First-principles data

According to r2SCAN+U, K2SrNiF6 (Pmmn) has a magnitude of the Sr quadrupole coupling constant of 37.2 MHz, a Sr NQR frequency ν_NQR (highest line) of 5.96 MHz, an electric field gradient Vzz at Ni of -0.071 ×10²¹ V/m², an EFG asymmetry parameter η at the Ni site of 0.00, a magnitude of the Ni quadrupole coupling constant of 0.279 MHz and a Ni NQR frequency ν_NQR (highest line) of 0.140 MHz.